Calculated properties

compound	symmetry	system	functional	remark	result
CsCl-type nickel monoaluminide	-	Ni$_{Al}$ defect	DFT-r2SCAN	not checked against measurements	relaxation volume -3.1 Å³; formation energy sensitivity to equibiaxial tensile strain in the (001) plane, ∂E$_{form}$/∂ε 25 meV/%; strain coefficient of the formation energy for uniaxial stress along [100], tension positive 8 meV/%
4H-silicon carbide	-	O$_{i}$–O$_{i}$ pair, lowest formation energy configuration for each q	DD-r²SCAN	not checked against measurements	defect relaxation volume in charge state -2 at E$_{F}$ = E$_{VBM}$ 17.4 Å³; relaxation volume (charge state -2, electron reservoir at the CBM) 16.4 Å³; linear strain dependence of the formation energy under in-plane biaxial tension on (001), defect charge -2, Fermi level pinned at the valence band edge -491 meV/%; strain derivative of the defect formation energy for uniaxial stress along [100] (tensile strain positive), charge state -2, E$_{F}$ at the VBM, minimum over defect orientations -259 meV/%; maximum strain derivative of the defect formation energy over orientations, uniaxial tension along [100], charge state -2, Fermi level at the VBM -70 meV/%
monoclinic hafnia	P2$_{1}$/c, No. 14	Sn$_{Hf}$–V$_{Hf}$ pair, at the lowest point of the migration energy curve	DFT-PBEsol	a rival form or path lies close; not checked against measurements	defect relaxation volume in charge state -4 at E$_{F}$ = E$_{VBM}$ 14.1 Å³; relaxation volume (charge state -4, electron reservoir at the CBM) 8.1 Å³
fluorite-type cobalt disilicide	Fm$\bar{3}$m, No. 225	Ir$_{Co}$ defect	RPBE	not checked against measurements	relaxation volume 8.0 Å³; formation energy sensitivity to equibiaxial tensile strain in the (001) plane, ∂E$_{form}$/∂ε -64 meV/%; strain coefficient of the formation energy for uniaxial stress along [100], tension positive -20 meV/%
W	Im-3m	Al on W's site next to a vacancy of W, in the lowest form on its migration path	RPBE	the same calculation in PBEsol missed its lab check	relaxation volume -6.4 Å³
corundum (aluminum oxide)	-	H$_{i}$–O$_{i}$ pair, lowest formation energy configuration for each q	DD-r²SCAN	not checked against measurements	defect relaxation volume in charge state +1 at E$_{F}$ = E$_{VBM}$ 10.7 Å³; relaxation volume (charge state +1, electron reservoir at the CBM) 18.8 Å³; linear strain dependence of the formation energy under in-plane biaxial tension on (001), defect charge +1, Fermi level pinned at the valence band edge -236 meV/%; strain derivative of the defect formation energy for uniaxial stress along [100] (tensile strain positive), charge state +1, E$_{F}$ at the VBM, minimum over defect orientations -142 meV/%; maximum strain derivative of the defect formation energy over orientations, uniaxial tension along [100], charge state +1, Fermi level at the VBM -11 meV/%
Al1 Os1	Pm$\bar{3}$m, No. 221	V$_{Al}$ defect	DFT-r2SCAN	-	defect relaxation volume (108-site supercell) -6.3 Å³
germanium	-	Hf$_{i}$ defect, at the lowest point of the migration energy curve	DFT-r2SCAN	this method missed its lab check	defect relaxation volume in charge state +2 at E$_{F}$ = E$_{VBM}$ 24.2 Å³; relaxation volume (charge state +2, electron reservoir at the CBM) 39.1 Å³
wurtzite GaN	P63mc	interstitial Mo, in its lowest form at each charge	DFT-HSE06	not checked against measurements	defect relaxation volume in charge state +3 at E$_{F}$ = E$_{VBM}$ 18.9 Å³; relaxation volume (charge state +3, electron reservoir at the CBM) 37.2 Å³; linear strain dependence of the formation energy under in-plane biaxial tension on (001), defect charge +3, Fermi level pinned at the valence band edge -470 meV/%; strain derivative of the defect formation energy for uniaxial stress along [100] (tensile strain positive), charge state +3, E$_{F}$ at the VBM, minimum over defect orientations -169 meV/%; maximum strain derivative of the defect formation energy over orientations, uniaxial tension along [100], charge state +3, Fermi level at the VBM -155 meV/%
silicon	-	Ni$_{i}$ defect, at the lowest point of the migration energy curve	DFT-PBEsol	a rival form or path lies close; the same calculation in r2SCAN missed its lab check	relaxation volume in charge state 0 3.3 Å³
cubic yttria	-	Zr$_{Y}$ defect, lowest formation energy configuration for each q	DD-r²SCAN	not checked against measurements	relaxation volume in charge state 0 -4.7 Å³
rhodium metal	-	Au$_{Rh}$ defect	RPBE	the same calculation in PBEsol missed its lab check	relaxation volume 3.9 Å³; formation energy sensitivity to equibiaxial tensile strain in the (111) plane, ∂E$_{form}$/∂ε -86 meV/%; strain coefficient of the formation energy for uniaxial stress along [100], tension positive -23 meV/%
zinc-blende SiGe	F-43m	interstitial Zr, an ordered alloy, in the lowest form on its migration path	DFT-r2SCAN	not checked against measurements	defect relaxation volume in charge state +1 at E$_{F}$ = E$_{VBM}$ 19.3 Å³; relaxation volume (charge state +1, electron reservoir at the CBM) 16.5 Å³
carbon	Fd$\bar{3}$m, No. 227	Ni$_{C}$ defect, lowest formation energy configuration for each q	DFT-r2SCAN	the spin is unsure	relaxation volume in charge state 0 8.3 Å³; slope of the defect formation energy versus biaxial strain in the (001) plane (tensile positive) for charge state 0 -416 meV/%; lowest slope of formation energy vs. tensile strain among defect orientations, uniaxial stress along [110], charge 0 -249 meV/%; maximum ∂E$_{form}$/∂ε over orientations, uniaxial tension along [110] with lateral relaxation, charge state 0 -161 meV/%
alpha-MoSi2	I4/mmm	S on Si's site	RPBE	not checked against measurements	relaxation volume 1.1 Å³; formation energy sensitivity to equibiaxial tensile strain in the (001) plane, ∂E$_{form}$/∂ε -46 meV/%; strain coefficient of the formation energy for uniaxial stress along [100], tension positive -17 meV/%
β-gallium(III) oxide	-	Na$_{i}$ defect, at the lowest point of the migration energy curve	DFT-PBEsol	not checked against measurements	defect relaxation volume in charge state +1 at E$_{F}$ = E$_{VBM}$ 11.8 Å³; relaxation volume (charge state +1, electron reservoir at the CBM) 19.1 Å³